First-principles data

Calculations on Nb6Mo5Zn in Immm with r2SCAN meta-GGA yield a V/N of 16.6 Å³ per atom. Calculations on potassium sodium copper phosphide (KNaCuP) in P2₁/m, no. 11 with r2SCAN meta-GGA yield a formation energy of -0.44 eV per atom. With r2SCAN meta-GGA, we obtain for Co₄Al₁₃ intermetallic in C2/m, no. 12 an average interband dielectric loss factor ε″ over the 800–2500 nm band of 22. With r2SCAN meta-GGA, we obtain for Sc3Au3Sb4 in I-43d a Sb quadrupolar coupling magnitude of 257 MHz and a highest nuclear quadrupole resonance frequency of antimony of 77.2 MHz. Calculations on Fe₃NiAl₄ intermetallic in P4/mmm, no. 123 with r2SCAN meta-GGA yield a lightness in the CIE L*a*b* color space of 77, an a* (CIELAB colour) of 3, a CIELAB b* (+ yellow, − blue) of 4 and a C* (CIELAB color) of 5. With r2SCAN meta-GGA, we obtain for calcium gold silicide (Ca₂Au₅Si) in I4mm, no. 107 a plasma frequency of 3.88 eV, a Fermi velocity vF (rms) of 7.08 ×10⁵ m/s, a ρλ of 24.0 ×10⁻¹⁶ Ω m², a minimum plasma frequency of 2.78 eV, a maximum plasma energy ħω_p of 4.32 eV and a figure of merit ρλ along the optimal transport axis of 19.5 ×10⁻¹⁶ Ω m². Calculations on calcium gallium iridium oxide (CaGaIrO₆) in P3̄1c, no. 163 with r2SCAN meta-GGA yield a per-atom electron population of the occupied Ga(4s) states of 0.5, a centroid of the occupied Ga 4s PDOS (EF = 0) of -5.70 eV, a per-atom electron population of the occupied Ga(4p) states of 0.6, a centroid of the occupied Ga 4p PDOS (EF = 0) of -4.31 eV, a per-atom electron population of the occupied Ir(5d) states of 5.8 and a centroid of the occupied Ir 5d PDOS (EF = 0) of -5.45 eV. Calculations on cubic Sm₂O₃ with r2SCAN meta-GGA yield an average Bader volume of Sm of 16.3 Å3 and an average Bader volume of O of 16.3 Å3.